Simulation summary

Formula  Space group  Method  Calculated minimum direct band gap [eV]  lab value
rutile SnO2  P42/mnm, no. 136  HSE06  2.834  band gap = 3.6 eV (tetragonal)